First-principles data

crystal	functional	result
SiH$_3$Cl* on Si-terminated TaSi$_2$(10$\bar{1}$2)	rev-vdW-DF2	shortest Si(adsorbate)–Si(surface) bond length 2.63 Å; shortest adsorbate-to-substrate Si–Ta bond distance 2.70 Å; shortest adsorbate-to-substrate H–Ta bond distance 1.90 Å; r$_{max}$(Si–H), adsorbate-internal bonds 1.72 Å; Si–Cl bond distance in the adsorbate 2.12 Å
SiH$_3$SiH adsorbed on the Si-terminated (112) surface of tetragonal WSi$_2$	rev-vdW-DF2	shortest Si(adsorbate)–Si(surface) bond length 2.28 Å; shortest adsorbate-to-substrate Si–W bond distance 2.63 Å; r$_{max}$(Si–H), adsorbate-internal bonds 1.50 Å; adsorbate Si–Si bond length 2.34 Å